Simulation summary

bare β-Si3N4(0001), surface N atom (bonded to 3 Si; 0.4 Å below the adsorbate-free surface's top heavy atom; N-Si 1.72 to 1.90 Å; one of 2 alike) beside reacted SF6 (split into F2S (on N) and 4 × F (on Si)), coverage 0.67 per nm² by HSE06 ΔSCF on r2SCAN+rVV10 geometries (remark: its lab check passed, but had no case like this; the surface is metastable, as it has a lower form; other products may be lower) -> N 1s core ionization energy (relative to the vacuum level of the surface with no adsorbate, calibrated using one experimental peak) 402.46 eV, ΔBE(N 1s) vs. the substrate peak -0.20 eV